Compound & Space group & System & Theory & Result \\
\hline
ordered W$_{0.25}$Mo$_{0.75}$Te$_2$ & Pmm2 & +1.6% biaxial strain in (010), no Poisson relaxation & HSE06@PBE & theoretical E$_g$ 1.09 eV \\
NiCo$_3$Si$_4$ & R3 & - & DFT (PBEsol) & density of states within about 0.2 eV of the Fermi energy 0.401 states/eV per atom \\